First-principles data

According to LDA, tetragonal MoRu2Ni [P4/mmm] has a density of states within about 0.2 eV of the Fermi energy of 0.678 states/eV per atom and a Fermi velocity averaged over the Fermi surface of 4.587 10⁵ m/s.